First-principles data

scalar-relativistic MP2 gives an isolated neutral Be–Cu atom pair (lowest electronic state found, relative to the separated-atom limit) (remark: not checked against measurements) an energy relative to the separated atoms at R = 0.35 Å of 656.4 eV, an energy relative to the separated atoms at R = 0.4 Å of 469.9 eV, an energy relative to the separated atoms at R = 0.45 Å of 346.4 eV, an energy relative to the separated atoms at R = 0.5 Å of 258.8 eV, an energy relative to the separated atoms at R = 0.6 Å of 145.6 eV and an energy relative to the separated atoms at R = 0.7 Å of 82.97 eV. DLPNO-CCSD(T)/CBS//B3LYP-D4 plus ωB97M-V/SMD solvation gives the aqueous cleavage of the P-O bond of [P(O)(OH)2-OP(O)2(OH)]⁻ by water (3 further explicit waters, in pure water, direct path with no adduct) (remark: this method missed its lab check) an overall free-energy barrier ΔG‡ (25 °C, largest climb from the reactants or any earlier minimum) of 123.4 kJ mol⁻¹ and a decadic logarithm of the Eyring–Polanyi rate per bond in s⁻¹ at 25 °C in neat water of -8.8. HSE06 on r²SCAN geometries gives one excess Sr atom in hydrogenated a-SiN at 20 at.% H (most stable site in each amorphous cell, cell-averaged) (remark: not checked against measurements; the glass is a bond-switching model; the guest binds to a flaw of the glass in some cells; a charge between them is left out, as it didn't stay on the guest) an ε(2+/0) − E$_v$ of 2.41 eV. optB88-vdW//rev-vdW-DF2 predicts that SiH$_3$N(C(CH$_3$)(NCH$_3$))(CH$_3$)* → SiH$_2$N(C(CH$_3$)(NCH$_3$))(CH$_3$)* + H* on the Ru(0001) surface (remark: the same calculation in rev-vdW-DF2 missed its lab check; it probably has a faster way to split; no saddle, as the path falls straight to the products; a reactant or product has no intact minimum) has an E$_{max}$(proposed path) − E(gas-phase reactant) of -3.11 eV. r²SCAN+rVV10 predicts that a bilayer of α-In2Se3 (fourfold side down) in AbBcA AbBcA stacking (sites lettered from the bottom, anions in capitals) (remark: not checked against measurements; rough, as the gap is nearly or fully closed; a layer's own planes slip at some shifts, so it may keep its form only by symmetry) has an energy relative to AbBcA BcCaB stacking of 95.92 meV per unit cell, an interlayer gap Δz between the interfacial atomic planes of 3.893 angstrom and an electrostatic potential difference (vacuum above minus vacuum below) of -2480.7 mV. rev-vdW-DF2//r²SCAN+rVV10 predicts that the reaction Ru(PhEt)(Et-chd) → Ru(PhEt)* + Et-chd* (Ru(PhEt)(Et-chd) = (1-ethyl-1,4-cyclohexadiene)(ethylbenzene)ruthenium) at a full inhibitor layer of butanethiol (bound by BuSH → C4H9S* + ½ H2; 5.6 per nm²), less one molecule per cell, on pristine (100) surface of TiN (A = 1.78 nm² per cell) (remark: not checked against measurements; a structure isn't fully relaxed; from a constrained structure, not a true saddle; the reference layer relaxed to a lower form) has an energy of the transition state with respect to the separated reactants of 4.40 eV, an E$_{TS}$ − E$_{IS}$, with the adsorbed state as initial state (IS) of 4.97 eV and a ΔE$_{TS}$ = E$_{TS}$(with inhibitor) − E$_{TS}$(without inhibitor), best site on each surface of 4.01 eV. rev-vdW-DF2 on r²SCAN+rVV10 geometries predicts that one rhenium atom on an unsupported, defect-free monolayer of InSe (remark: not checked against measurements; may not be converged) has a penetration barrier through the sheet from the most stable site of 3.28 eV. r²SCAN+rVV10 gives the reaction O-Zr(C5H5)(NMe2)2* + H2O + H2O → O-Zr(C5H5)(NMe2)(OH)* + HNMe2 + H2O (co-reactant's ligand exchange; following O-H* + ZrCp(NMe2)3 → O-Zr(C5H5)(NMe2)2* + HNMe2; the grafted Zr is bonded to one O of the surface) on α-cristobalite SiO2(101) with 4.9 single silanols per nm² (1.63 nm² cell) (remark: this method missed its lab check on barriers; a higher saddle may lie on the way) a surface reaction barrier from the adsorbed reactant, E$_{act}$ of 0.70 eV, an E$_{TS}$ − E(separated reactants) of -0.73 eV, an E$_b$,rev referenced to the adsorbed products of 0.82 eV and a max(E$_j$ − E$_i$) over all states i and later states j of the reaction path, including the desorbed state of 1.08 eV.